Computed values

formula, symmetry, case, theory, magnetic moment [μB/atom]
rhombohedral Co3PdPt, #160, spins ferromagnetic, r2SCAN+rVV10, 1.26
TaTi2O6, P-31c, -, DFT-HSE06, 0.11
2H delafossite CrCuO2, -, +1.5% biaxial strain in the (0001) plane, M11, 0.75
trigonal HfMn2O9Sr3, #164, -, SCAN0, 0.00
monoclinic HfO10VW2, #8, -, DFT-HSE06, 0.07
trigonal F6IrNa2, #162, -, rev-vdW-DF2, 0.11
B2 CoSi, -, -3% biaxial strain in the (001) plane, r2SCAN-L, 0.30
tetragonal Mn5Ti4W, #123, -, rev-vdW-DF2+SOC, 0.10